Calculated properties

DFT (PBEsol) gives HgAlNO (space group Pmma) an electron effective mass of 0.59 m_e.

DFT-LDA predicts that V3Ag (space group Pm-3m) has a lowest optical phonon at the zone centre (negative if imaginary) of 117.4 cm⁻¹.

WC gives Ni4BGe (space group P4/mmm) (lattice parameters set to Ni4BSi values) a calculated band gap of 0.00 eV.

optB86b-vdW gives SnIrSSe3 (space group Pm) a density of states within about 0.2 eV of the Fermi level of 0.441 states/eV per atom.

r2SCAN meta-GGA predicts that Ta8Ni3Pt (space group I4/m) has a density of states within about 0.4 eV of the Fermi level of 0.804 states/eV per atom and an energy relative to the P422 order of 6.821 meV/atom.

DFT-LDA predicts that Sn2VMo2S10 (space group P-3m1) has a magnetic moment of 0.07 μB/atom.

HSE06+D3(BJ) predicts that NiTeBr (space group C2/m) has a calculated band gap of 0.00 eV.

PET-MAD-S 1.6 (machine-learned potential) predicts that Y3Sc3RhPbSi (space group P-6) (-1.2% equibiaxial strain in (0001)) has an energy relative to the unstrained cell of 2.113 meV/atom and a mean in-plane stress, positive in tension of -1.182 GPa.